DFT-r2SCAN gives cubic LiRa2IO6 (space group Fm-3m) a highest NQR transition frequency for O of 2.69 MHz.
r2SCAN+rVV10 gives cubic Rb2KAsBr6 (space group Fm-3m) a highest NQR transition frequency for Br of 101 MHz.
DFT-r2SCAN predicts that K2AcIO6 (space group Fm-3m) has a highest NQR transition frequency for O of 2.57 MHz.
DFT-r2SCAN predicts that cubic Ra2MgTeO6 (space group Fm-3m) has a highest NQR transition frequency for O of 2.31 MHz.
r2SCAN+rVV10 predicts that rhombohedral SrSn2As2 (space group R-3m) has a highest NQR transition frequency for As of 25.2 MHz.
r2SCAN+rVV10 gives cubic Cs2AgGdBr6 (space group Fm-3m) a highest NQR transition frequency for Br of 45.5 MHz.
DFT-r2SCAN predicts that cubic Ba2TbSbO6 (space group Fm-3m) has a highest NQR transition frequency for O of 1.18 MHz.
DFT-r2SCAN gives double perovskite Ba2CdWO6 a highest NQR transition frequency for O of 0.452 MHz.